First-principles data

[DFT (PBEsol)] LaRuGeN [#129]: bulk modulus = 145 GPa
[MN12-L] L1₂-ordered Pt3Ag, -1% uniaxial strain parallel to [110] (remark: doubtful): density of states within about 0.2 eV of the Fermi level = 0.858 states/eV per atom
[mTASK] orthorhombic platinum silicide: density of states within about 0.2 eV of the Fermi level = 0.210 states/eV per atom
[DFT (PBEsol)] Ga4PAsSb2 [#160], P = 6 GPa (remark: without LO-TO splitting): highest zone-center phonon frequency = 377 cm⁻¹
[DFT (PBEsol)] BeO2 [Pa-3]: lowest optical phonon at the zone centre (negative if imaginary) = 375.0 cm⁻¹, mean electronic relative permittivity = 3.839, mean lattice thermal conductivity at 300 K = 28.76 W/(m K), mean lattice thermal conductivity at 300 K with a single isotope of each element = 28.81 W/(m K), long-wavelength refractive index (mean over directions) = 1.959, birefringence (extraordinary less ordinary index) = 0.000
[r2SCAN meta-GGA] SrPt2Al9 [P6/mmm]: density of states within about 0.4 eV of the Fermi level = 0.368 states/eV per atom
[DFT (PBEsol)] Ga5P3As2 [#5] (remark: doubtful): static dielectric constant = 13.7
[DFT-LDA] MgInNO [Pmc21]: mean electron effective mass = 0.14 electron masses
[r2SCAN meta-GGA] Hg4SiGe3Te4 [#156], biaxially strained by -2.25% in the (0001) plane: lattice constant a = 8.192 Å, lattice constant c = 5.774 Å, density = 7.714 g/cm³, mean distance to the nearest neighbour = 2.812 Å, shortest distance from Te to its first shell of neighbours = 2.709 Å, longest distance from Te to its first shell of neighbours = 2.842 Å
[DFT (PBEsol)] BaPtS [P63/mmc]: formation energy = -1.17 eV per atom
[HSE06 hybrid DFT] RuCuTi2 [#225]: computed band gap = 0.00 eV
[HSE12s] V2MoCr [F-43m], +3% biaxial strain in the (001) plane, other dimensions held: computed band gap = 0.00 eV
[r2SCAN meta-GGA] In2Ga3AsP4 [#44]: hole mass (harmonic mean over directions) = 0.194 m_e
[PBEsol+D3(BJ)] PbCd5Te3S3 [P1]: energy of mixing from PbCd5S6 and PbCd5Te6 in the R3 structure = -16.51 meV/atom
[rVV10] Sn2P2Te5 [#164], lattice fixed to that of Ge2P2Te5 (remark: without LO-TO splitting): highest zone-center phonon frequency = 237 cm⁻¹
[rigid-ion Morse (force field)] Sr2ZnO3 [#71]: shear modulus (Hill average) = 43.72 GPa, Young's modulus (Hill average) = 112.2 GPa, Poisson's ratio (Hill average) = 0.283, longitudinal speed of sound in a polycrystal = 5.205 km/s, transverse speed of sound in a polycrystal = 2.863 km/s, elastic Debye temperature = 385.4 K